Simulation summary

Calculations on an O atom (bonded to 1 In and 3 Zn; 2.82 Å from the defect) at an O vacancy holding one H (charge +1; as H on metal; the missing O was bonded to 2 In and 2 Zn; nearest metals Zn at 1.9 Å, In at 2.0 Å, Zn at 2.3 Å, In at 2.4 Å and Zn at 3.3 Å) in amorphous In-Zn oxide (In:Zn = 1:2) with r2SCAN (remark: such values missed their lab check; a learned potential made the glass) yield a NQCC C_Q for ¹⁷O of 1.56 MHz and an electric-field-gradient (EFG) asymmetry η of 0.80. With HSE06 on r2SCAN geometries, we obtain for an O atom (bonded to 1 Ga and 3 Zn; 2.83 Å from the defect) at an O vacancy (charge +2; the missing O was bonded to 2 Ga and 1 Zn; nearest metals Zn at 2.3 Å, Ga at 2.9 Å, Ga at 2.9 Å, Zn at 3.0 Å and Zn at 3.2 Å) in amorphous Ga-Zn oxide (Ga:Zn = 1:5) (remark: such values missed their lab check; a learned potential made the glass; includes a lasting rearrangement of the glass) a NQCC C_Q for ¹⁷O of 3.99 MHz. With HSE06 on r2SCAN geometries, we obtain for an O atom (bonded to 2 In and 2 Zn; to 3 In and 1 Zn without the defect; 2.17 Å from the defect) at an O vacancy with one H 3.4 Å away (charge -1; as H on metal; the missing O was bonded to 3 In and 1 Zn; the metals nearest to the vacant site are In at 1.7 Å, Zn at 2.0 Å, Zn at 2.2 Å, Zn at 2.7 Å and Zn at 3.0 Å) in amorphous oxide of In and Zn in the atomic ratio 1:3 (remark: such values missed their lab check; a learned potential made the glass; it may ionize in a larger cell; metals trap two of the electrons, and in HSE06 such forms are almost never as stable as charge +1) a NQCC C_Q for ¹⁷O of 3.94 MHz. Calculations on an O atom (bonded to 1 In and 2 Ga; 2.53 Å from the defect) at an O vacancy holding two H (charge 0; as two H on metals; the missing O was bonded to 1 In, 1 Ga and 2 Zn; nearest metals Zn at 1.9 Å, Zn at 2.0 Å, In at 2.2 Å, Ga at 2.3 Å and Ga at 3.6 Å) in amorphous oxide with a metal composition of In:Ga:Zn = 1:4:1 with LAK on r2SCAN geometries (remark: such values missed their lab check; a learned potential made the glass; includes a lasting rearrangement of the glass) yield a NQCC C_Q for ¹⁷O of 4.52 MHz. Calculations on an O atom (bonded to 2 In and 3 Zn; 3.08 Å from the defect) at an O vacancy with one H 4.4 Å away (charge -1; as H on metal; the missing O was bonded to 2 In and 2 Zn; the metals nearest to the vacant site are In at 1.8 Å, In at 2.0 Å, Zn at 2.2 Å, Zn at 3.2 Å and In at 3.5 Å) in amorphous oxide of In and Zn in the atomic ratio 2:1 with HSE06 on r2SCAN geometries (remark: such values missed their lab check; a learned potential made the glass; the structure isn't a minimum in HSE06; it may ionize in a larger cell; metals trap two of the electrons, and in HSE06 such forms are almost never as stable as charge +1; the sign means little, as η is near 1) yield a NQCC C_Q for ¹⁷O of -1.97 MHz. With LAK on r2SCAN geometries, we obtain for an O atom (bonded to 3 In; 3.86 Å from the defect) at an O vacancy holding one H (charge -1; as H on metal; the missing O was bonded to 4 In; nearest metals In at 2.0 Å, In at 2.2 Å, In at 2.4 Å, In at 2.6 Å and Ga at 3.4 Å) in amorphous oxide of In and Ga in the atomic ratio 2:1 (remark: such values missed their lab check; a learned potential made the glass; it may ionize in a larger cell; metals trap two of the electrons, and in HSE06 such forms are almost never as stable as charge +1; includes a lasting rearrangement of the glass) a NQCC C_Q for ¹⁷O of 3.85 MHz. Calculations on an O atom (bonded to 1 In, 1 Ga and 2 Zn; 3.08 Å from the defect) at an O vacancy (charge +2; the missing O was bonded to 2 In and 1 Ga; nearest metals In at 2.2 Å, Ga at 2.8 Å, In at 3.0 Å, Zn at 3.2 Å and Ga at 3.3 Å) in amorphous In-Ga-Zn oxide (In:Ga:Zn = 1:3:2) with LAK on r2SCAN geometries (remark: such values missed their lab check; a learned potential made the glass) yield a NQCC C_Q for ¹⁷O of 3.37 MHz. With HSE06 on r2SCAN geometries, we obtain for an O atom (bonded to 4 Ga; 2.68 Å from the defect) at an O vacancy (charge 0; the missing O was bonded to 1 In and 2 Ga; nearest metals Ga at 1.4 Å, In at 2.0 Å, Ga at 2.7 Å, Ga at 2.9 Å and Ga at 3.3 Å) in amorphous oxide of In and Ga in the atomic ratio 1:5 (remark: such values missed their lab check; a learned potential made the glass; the sign means little, as η is near 1) a NQCC C_Q for ¹⁷O of -2.69 MHz.